r2SCAN run on Mn3Rh2Pt (P-3m1) finished: computed band gap = 0.00 eV